Calculated properties

K vacancy in KBi2CuS4 (Cmc21) was studied in r²SCAN with HSE06 band edges (remark: further charges may be stable), where its (-1/0) CTL above the VBM equals 0.19 eV and its (-1/0) CTL below the CBM equals 1.31 eV.

Within r²SCAN with HSE06 band edges, a Zn-site vacancy (V_Zn) in BaZnAsF (P4/nmm) is found to have a (-1/0) CTL above the VBM of 0.07 eV, a (-1/0) CTL below the CBM of 0.94 eV, a (-2/-1) CTL above the VBM of 0.15 eV and a (-2/-1) CTL below the CBM of 0.86 eV.

Within r²SCAN+rVV10 with HSE06 band edges, a S-site vacancy (V_S) in Bi2Se2S (R3m) (remark: further charges may be stable) is found to have a (0/+2) CTL above the VBM of 0.89 eV and a (0/+2) CTL below the CBM of 0.22 eV.

An Y–Y defect pair (Y_Hf–Y_Hf) in ordered Hf0.5Zr0.5O2 (Pc) (alloy with ordered site occupancy) was studied in PBE0 (remark: the host may rearrange around Y_Hf–Y_Hf(+1)), where its (0/+1) CTL above the VBM equals 0.89 eV.

A P-site vacancy (V_P) in LaAs2P3 (P2_1/m) (reduced coordinates (0.28, 0.25, 0.93), position 2e) was studied in HSE, where its (-1/0) CTL above the VBM equals 0.02 eV and its (-1/0) CTL below the CBM equals 0.07 eV.

A C atom occupying an O lattice site (C_O) in α-La2WO6 (Wyckoff site 4b, x = 0.24, y = 0.8, z = 0.23) was studied in r²SCAN with HSE06 band edges, where its (0/+1) CTL above the VBM equals 2.97 eV, its (0/+1) CTL below the CBM equals 1.37 eV, its (-2/0) CTL above the VBM equals 3.06 eV and its (-2/0) CTL below the CBM equals 1.28 eV.

Within DD-RSH-CAM, a Te-on-Cd antisite (Te_Cd) in ordered CdTe0.5Se0.5 (I-42d) is found to have a (+1/+2) CTL above the VBM of 0.43 eV, a (+1/+2) CTL below the CBM of 1.46 eV, a (0/+1) CTL above the VBM of 0.82 eV, a (0/+1) CTL below the CBM of 1.06 eV, a (-1/0) CTL above the VBM of 1.79 eV and a (-1/0) CTL below the CBM of 0.10 eV.

Fe on Zn's site in ZnBe3Se4 (P-43m) was studied in r²SCAN with HSE06 band edges (remark: further charges may be stable), where its (0/+1) CTL above the VBM equals 0.83 eV, its (0/+1) CTL below the CBM equals 2.73 eV, its (-1/0) CTL above the VBM equals 2.59 eV and its (-1/0) CTL below the CBM equals 0.97 eV.